First-principles data

Task: estimate the PW91 result for F<sub>i</sub><sup>×</sup> in SnO<sub>2</sub> (space group P4<sub>2</sub>/nmc) (24 atoms/cell).
Answer: calculated largest gap near E<sub>F</sub> 0.504 eV and calculated energy of the lowest unoccupied state relative to the highest occupied state 0.000 eV
As measured, undoped SnO2 (rutile, P42/mnm) has a band gap of 3.7 eV.

Q: What does GGA-PBE give for In substituting for Al in AgCuNiAl (space group F-43m) (1 in 8)?
A: The cell length a is 6.050 angstrom, the mean distance between the dopant and its 8 nearest neighbours is 2.712 angstrom and the change in average atomic volume is 1.753 %.